crystal  system  functional  remark  ¹⁷O C_Q [MHz]  EFG tensor asymmetry
amorphous InGaZnO4  O atom (bonded to 2 In, 1 Ga and 1 Zn; 3.14 Å from the defect) at an O vacancy holding two H (charge +2; as one H on metal and a hydroxyl; the missing O was bonded to 2 In and 1 Zn; nearest metals In at 2.0 Å, In at 2.3 Å, Zn at 2.7 Å, Ga at 3.4 Å and Ga at 3.6 Å)  r2SCAN  such values missed their lab check; a learned potential made the glass; the structure isn't a minimum in HSE06  -2.57  0.74